Simulation summary

Formula & Space group & System & Method & Remark & ΔEf [eV/atom] \\
\hline
Hf₃Mn₂Pd & P4/mmm & - & SevenNet-l3i5 (machine-learned potential) & - & -0.39 \\
CuSe₂Y & P2/m & - & vdW-DF3-opt2 & - & -1.24 \\
Al₃Cu₄N₄ScSr₄ & I4mm & - & r2SCAN+D3(BJ)-ATM+SOC & doubtful: it includes the strain energy of another functional's geometry & -0.60 \\
Ba₄Ca₃Sr₂ & C2/m & - & MS1 & doubtful: it includes the strain energy of another functional's geometry & 0.03 \\
RuAsS & P21 & - & HSE & - & -0.71 \\
Hf₂PdSbTi₄ & Pm & - & PET-OMat-S (machine-learned potential) & - & -0.32 \\
Sn3TeSeS2 & P-1 & - & r²SCAN & doubtful: it includes the strain energy of another functional's geometry & -0.34 \\
Mo₄NbTa₂Ti & R3̄m & - & GGA-PBEsol & - & -0.14 \\
Ca₃PSb₂ & P6₃ & - & r²SCAN & - & -1.10 \\
La₃Pt₂Si₄ & C2/m & - & r²SCAN & - & -1.13 \\
Ca₅Pt₂ & C2/c & - & GGA-PBEsol & - & -0.66 \\
AgCs₄Cu₃O₄ & Fmm2 & - & GGA-PBEsol & - & -0.93 \\
CoPPd & P4/nmm & - & HSE & doubtful: it includes the strain energy of another functional's geometry & -0.53 \\
Pt3S2TeSe3 & - & sheet & GGA-PBEsol & - & -0.36 \\
Hf₂Pt₂Se₃Te₅ & Cm & - & HSE & doubtful: it includes the strain energy of another functional's geometry & -0.79 \\
HfMnSi₂V & C2/m & - & HSE & doubtful & -0.37 \\
Ni4Cu3 & I4/mmm & - & GGA-PBEsol & - & 0.02 \\
Cu₃NiPt₂ & C2/m & - & HSE & doubtful: it includes the strain energy of another functional's geometry & -0.14 \\
AsMnS₃Se & P1̄ & - & r2SCAN+rVV10 & - & -0.44 \\
PtTe₄Y₅ & I4/mmm & - & r2SCAN+D3(BJ) & - & -1.51 \\
HfTiZr2Se2O10 & Cm & - & HSE06+D3(BJ) & doubtful: it includes the strain energy of another functional's geometry & -2.36 \\
Cu₂MoTi₃ & P4/mmm & - & HSE & doubtful: it includes the strain energy of another functional's geometry & -0.02 \\
BaCa₃H₄Mg₄P₄ & I4mm & - & r²SCAN & - & -0.90 \\
CNTi₂W₂ & I4̄m2 & - & GGA-PBEsol & - & -0.66 \\